First-principles data

| Crystal | Symmetry | Case | Theory | Remark | Result |
|---|---|---|---|---|---|
| Mn3AgN | P-4m2 | - | r²SCAN | - | cell length a 4.071 angstrom; cell length c 3.949 angstrom |
| cubic TiFeCoSn | F-43m, #216 | neutral point defect Ti(Fe), 32 atoms/cell | GGA-PBEsol | doubtful | average outward displacement of the defect's nearest neighbors 0.074 angstrom; max. displacement of host atoms 0.080 angstrom |
| AlB2-type ytterbium diboride | - | - | HSE | - | density of states N(E) averaged over approximately E_F ± 0.4 eV 0.227 states/eV per atom |
| tetragonal VWSn | I4/mmm, #139 | - | PET-OMat-S (machine-learned potential) | - | heat of formation -0.01 eV per atom |
| FePd4Co3Pt | Cm | - | GGA-PBEsol | - | mean interatomic distance between platinum and its 12 nearest neighbouring atoms 2.654 angstrom; mean interatomic distance between cobalt and its 12 nearest neighbouring atoms 2.643 angstrom |
| monoclinic Zn5S3Se2 | C2, #5 | - | r2SCAN+D4 | - | atomic volume 20.5 Å3/atom |
| monoclinic HfTiNbSi6 | Cm, #8 | neutral point defect Vac(Si) (next to 4 Hf, 1 Nb and 4 Si), 36 atoms per supercell, pure elements as reference | GGA-PBEsol | - | E_form 2.45 eV |
| orthorhombic Ra2AuO3 | Immm, #71 | (001) surface, 13.4-Å-thick slab | GGA-PBEsol | - | density of states N(E) averaged over approximately E_F ± 0.2 eV 0.070 states/eV per atom |